| compound | system | theory | remark | result |
|---|---|---|---|---|
| a free-standing (101) film of 6 cation layers cut from tetragonal (P42/nmc) Hf0.5Zr0.5O2 | indexed on a 3.6 × 3.6 × 5.2 Å cell, Hf and Zr in alternate planes, with 2 H2O taken up on each face per 45 Å² cell | one-shot HSE06 on r²SCAN+rVV10 orbitals and geometries | this method missed its lab check; sensitive to the arrangement of H; the k-mesh can miss a band edge | IE from the bulk valence band edge (higher-E_vac face) 7.87 eV; IE from the bulk valence band edge (lower-E_vac face) 7.71 eV |
| freestanding (111)-oriented monoclinic HfO2 (P21/c) thin film with a thickness of 5 cation layers | 5 H2O adsorbed on each surface per 49 Å² cell | one-shot HSE06 on r²SCAN+rVV10 orbitals and geometries | this method missed its lab check; some molecules are loosely bound and turn easily; sensitive to the arrangement of H; the k-mesh can miss a band edge | ionisation potential from the bulk valence band maximum averaged over the two faces 6.08 eV |
| a free-standing (111) film of 3 cation layers cut from polar orthorhombic (Pca21) ZrO2 | polar axis c, with 1 × (F⁻ added on the positive face and O replaced by F on the negative face) per 46 Å² cell | one-shot HSE06 on r²SCAN+rVV10 orbitals and geometries | not checked against measurements; the k-mesh can miss a band edge | ionization potential of the positively poled surface 8.07 eV; IP on the negative side of the polarization 7.75 eV; depth of the conduction band minimum below the vacuum level of the positive polar face 2.63 eV; electron affinity (negative polarization face) 2.31 eV; computed electronic band gap (counting any surface states) 5.4 eV |